Q: What does r2SCAN give for Sr<sub>2</sub>Cu(HSeO<sub>3</sub>)<sub>2</sub>(SeO<sub>3</sub>)<sub>2</sub> (space group P-1, triclinic)?
A: The calculated minimum vertical gap between the valence and conduction bands is 1.93 eV.